[DFT-LDA] GaAl2PAs2 in Immm, (100) surface, 7.2 Å film (remark: doubtful: it includes the strain energy of another functional's geometry): surface energy = 0.85 J/m²
[DFT-LDA] Hf3Zr2CN4 in C2/m, lead atom occupying a zirconium lattice site (PbZr), 1 out of 6 (remark: doubtful: it includes the strain energy of another functional's geometry): substitution energy = 7.42 eV